The band of the Si-O stretch of OH bonded to Hf and Si (2 modes per cell) at the reacting site after the step O-H* + HfCl4 → O-HfCl3* + HCl on (111) face of silicon with one OH grafted onto each outermost silicon atom (slab model with a cell area of 1.2 nm²) was studied in rev-vdW-DF2 (remark: not checked against measurements; an idealized termination; the product may have lower forms), where its infrared intensity (per cell, field normal to the surface) equals 25 km/mol.
Within r2SCAN+rVV10, the band of the rock of NH2 bonded to Si (mixed with the motion of the slab's own bonds; Si-N stretch of NH2 bonded to Si; 4 modes per cell) at the reacting site after the step N-H* + HfCl4 → N-HfCl3* + HCl on NH2-terminated α-cristobalite SiO2(101) (4.9 NH2/nm²) (slab model with a cell area of 1.6 nm²) (remark: not checked against measurements; one of several forms of this termination; the product may have lower forms) is found to have an infrared intensity (per cell, field normal to the surface) of 79 km/mol.
The band of the symmetric N-H stretch of hydrogen-bonded NH2 bonded to Si (one mode per cell) at the reacting site after the step N-H* + Ru(EtCp)(dmpd) → N-Ru(EtCp)* + Hdmpd (dmpd = 2,4-dimethylpentadienyl) on β-Si3N4(0001) with 6.0 NH2/nm² and 6.0 NH/nm² (slab model with a cell area of 1.5 nm²) was studied in r2SCAN+rVV10 (remark: not checked against measurements; the product may have lower forms), where its infrared intensity (per cell, field normal to the surface) equals 25 km/mol.
Within rev-vdW-DF2, the band of the bend of OH bonded to Ga and In (the highest in wavenumber of 3 such; one mode per cell) at the reacting site before the step O-H* + O-AlMe2* → (O)2AlMe* + CH4 (earlier: AlMe3 monomer binds at O-H and loses Me as CH4) on OH-terminated amorphous InGaZnO4 (6.9 OH nm⁻²) (slab model with a cell area of 1.2 nm²) (remark: not checked against measurements; one small patch, and a learned potential made the glass) is found to have an infrared intensity (per cell, field normal to the surface) of 3.1 km/mol.